First-principles data

MgGa₂SiN₄ (space group I4̄2m, tetragonal) was studied in mBJ, where its m_e* equals 0.31 m_e.